{"compound": "PaCsS3", "space_group": "Pm-3m", "method": "r2SCAN+rVV10", "valence-band separation Ev1 − Ev2 [eV]": 0.00}
{"compound": "CaPb2I6", "space_group": "R-3m", "method": "r2SCAN+rVV10", "valence-band separation Ev1 − Ev2 [eV]": 0.06}
{"compound": "C22H10N8PtS8", "space_group": "P-1", "method": "r2SCAN+rVV10", "valence-band separation Ev1 − Ev2 [eV]": 0.89}
{"compound": "Tl2SbCl5", "space_group": "C2", "method": "r2SCAN+rVV10", "valence-band separation Ev1 − Ev2 [eV]": 0.52}
{"compound": "AlTl2NaBr6", "space_group": "P-3m1", "method": "r2SCAN+rVV10", "valence-band separation Ev1 − Ev2 [eV]": 0.15}
{"compound": "RhAgBaF6", "space_group": "P312", "method": "r2SCAN", "valence-band separation Ev1 − Ev2 [eV]": 0.00}
{"compound": "Bi3O4Cl", "space_group": "P4/mmm", "method": "r2SCAN", "valence-band separation Ev1 − Ev2 [eV]": 0.52}
{"compound": "KTlTeO3", "space_group": "P-3", "method": "r2SCAN", "valence-band separation Ev1 − Ev2 [eV]": 0.46}
{"compound": "Pb2CaBr6", "space_group": "R-3m", "method": "r2SCAN+rVV10", "valence-band separation Ev1 − Ev2 [eV]": 0.08}
{"compound": "AgLi2I3", "space_group": "Cc", "method": "r2SCAN+rVV10", "valence-band separation Ev1 − Ev2 [eV]": 0.00}
{"compound": "LiCoC2O6", "space_group": "R-3", "method": "r2SCAN+U", "valence-band separation Ev1 − Ev2 [eV]": 0.01}
{"compound": "NH4Zn(HPO4)(H2PO4)", "space_group": "P21/c", "method": "r2SCAN+rVV10", "valence-band separation Ev1 − Ev2 [eV]": 0.00}
{"compound": "Ga2YLaO6", "space_group": "Pmc21", "method": "r2SCAN", "valence-band separation Ev1 − Ev2 [eV]": 0.17}
{"compound": "PbSnH2Cl8", "space_group": "C2/m", "method": "r2SCAN+rVV10", "valence-band separation Ev1 − Ev2 [eV]": 0.08}
{"compound": "CeNa2Cs2S4", "space_group": "C2/m", "method": "r2SCAN+rVV10", "valence-band separation Ev1 − Ev2 [eV]": 0.10}
{"compound": "RbNa3WO5", "space_group": "C2/m", "method": "r2SCAN", "valence-band separation Ev1 − Ev2 [eV]": 0.01}
{"compound": "FeNa3H7", "space_group": "P42/mnm", "method": "r2SCAN", "valence-band separation Ev1 − Ev2 [eV]": 0.00}
{"compound": "Ba2Pt3O8", "space_group": "R-3m", "method": "r2SCAN", "valence-band separation Ev1 − Ev2 [eV]": 1.11}
{"compound": "CaSbF5", "space_group": "P21/c", "method": "r2SCAN", "valence-band separation Ev1 − Ev2 [eV]": 0.04}
{"compound": "ZrY3Li3O8", "space_group": "C222", "method": "r2SCAN", "valence-band separation Ev1 − Ev2 [eV]": 0.08}
{"compound": "AlInMgTe4", "space_group": "I-4", "method": "r2SCAN+rVV10", "valence-band separation Ev1 − Ev2 [eV]": 0.00}
{"compound": "PbBa2", "space_group": "Pnma", "method": "r2SCAN", "valence-band separation Ev1 − Ev2 [eV]": 0.07}
{"compound": "PmNaFr2Cl6", "space_group": "Fm-3m", "method": "r2SCAN+rVV10", "valence-band separation Ev1 − Ev2 [eV]": 0.00}
{"compound": "Cu3TeS3Br", "space_group": "R3m", "method": "r2SCAN", "valence-band separation Ev1 − Ev2 [eV]": 0.00}